DFT results

We ran r²SCAN on W2NiIr (Pmm2) and found that its elastic stiffness C44 is 151 GPa, its elastic stiffness C55 is 89.9 GPa and its elastic stiffness C66 is 135 GPa.
When Ba2MgAs2 (Ibam, #72) is calculated with r2SCAN+rVV10, the elastic stiffness C44 is 15.1 GPa, the elastic stiffness C55 is 20.7 GPa and the elastic stiffness C66 is 17.8 GPa.
We ran r²SCAN on ScHf2Rh4Zn (R-3m, #166) (remark: elastically unstable) and found that its elastic stiffness C11 is 250 GPa, its elastic stiffness C12 is 172 GPa, its elastic stiffness C13 is 134 GPa, its elastic stiffness C33 is 281 GPa, its elastic stiffness C44 is 13.9 GPa and its elastic stiffness C14 is -41.9 GPa.
We ran r²SCAN on Ag4Zn5Ga2 (P2/m, #10) and found that its elastic stiffness C11 is 160 GPa, its elastic stiffness C12 is 57.6 GPa, its elastic stiffness C13 is 75.5 GPa, its elastic stiffness C22 is 138 GPa, its elastic stiffness C23 is 57.0 GPa and its elastic stiffness C33 is 148 GPa.
When NiCuGe (P4/nmm, #129) is calculated with r²SCAN (remark: elastically unstable), the elastic stiffness C11 is 182 GPa, the elastic stiffness C12 is 113 GPa, the elastic stiffness C13 is 113 GPa, the elastic stiffness C33 is 266 GPa, the elastic stiffness C44 is -9.6 GPa and the elastic stiffness C66 is 49.8 GPa.
When Ca2TiVO6 (C2/m, #12) is calculated with r2SCAN+U, the elastic stiffness C44 is 71.7 GPa, the elastic stiffness C55 is 132 GPa, the elastic stiffness C66 is 72.6 GPa, the elastic stiffness C15 is 2.1 GPa, the elastic stiffness C25 is -16.9 GPa and the elastic stiffness C35 is -10.5 GPa.
When Mn3PS8 (R-3m) is calculated with r2SCAN+rVV10, the elastic stiffness C11 is 176 GPa, the elastic stiffness C12 is 28.5 GPa, the elastic stiffness C13 is 10.8 GPa, the elastic stiffness C33 is 35.1 GPa, the elastic stiffness C44 is 7.8 GPa and the elastic stiffness C14 is 1.6 GPa.
We ran r²SCAN on RhV4S8 (P-1, #2) and found that its elastic stiffness C24 is -3.1 GPa, its elastic stiffness C25 is 2.7 GPa, its elastic stiffness C26 is 1.7 GPa, its elastic stiffness C34 is 16.4 GPa, its elastic stiffness C35 is 3.3 GPa and its elastic stiffness C36 is 2.7 GPa.
We ran r²SCAN on Ta4Nb3Rh (P4/mmm) and found that its elastic stiffness C11 is 279 GPa, its elastic stiffness C12 is 181 GPa, its elastic stiffness C13 is 158 GPa, its elastic stiffness C33 is 290 GPa, its elastic stiffness C44 is 52.4 GPa and its elastic stiffness C66 is 57.3 GPa.
We ran r2SCAN+rVV10 on RhTeCl (C2/m, #12) and found that its elastic stiffness C11 is 41.6 GPa, its elastic stiffness C12 is 15.7 GPa, its elastic stiffness C13 is 32.0 GPa, its elastic stiffness C22 is 106 GPa, its elastic stiffness C23 is 38.8 GPa and its elastic stiffness C33 is 79.7 GPa.
When BaTiSe2S (P4/mmm) is calculated with r2SCAN+rVV10, the elastic stiffness C11 is 113 GPa, the elastic stiffness C12 is 44.9 GPa, the elastic stiffness C13 is 50.5 GPa, the elastic stiffness C33 is 140 GPa, the elastic stiffness C44 is 40.7 GPa and the elastic stiffness C66 is 29.2 GPa.
We ran r2SCAN+rVV10 on CsHgAsSe3 (P2_1/c, #14) and found that its elastic stiffness C11 is 42.5 GPa, its elastic stiffness C12 is 9.3 GPa, its elastic stiffness C13 is 7.2 GPa, its elastic stiffness C22 is 25.9 GPa, its elastic stiffness C23 is 7.0 GPa and its elastic stiffness C33 is 35.1 GPa.
When Ba3Cu4As4 (C2/m, #12) is calculated with r²SCAN, the elastic stiffness C11 is 87.9 GPa, the elastic stiffness C12 is 32.3 GPa, the elastic stiffness C13 is 20.7 GPa, the elastic stiffness C22 is 141 GPa, the elastic stiffness C23 is 26.3 GPa and the elastic stiffness C33 is 56.9 GPa.
When Hf3Cu4Sn4 (I-42m, #121) is calculated with r²SCAN, the elastic stiffness C11 is 182 GPa, the elastic stiffness C12 is 68.1 GPa, the elastic stiffness C13 is 65.6 GPa, the elastic stiffness C33 is 174 GPa, the elastic stiffness C44 is 58.6 GPa and the elastic stiffness C66 is 65.6 GPa.
We ran r²SCAN on CuTi2O2(PO4)2 (P21/c) and found that its elastic stiffness C46 is 8.3 GPa.
When Pr2Ni3Ge5 (Ibam, #72) is calculated with r²SCAN, the elastic stiffness C44 is 66.4 GPa, the elastic stiffness C55 is 56.4 GPa and the elastic stiffness C66 is 81.6 GPa.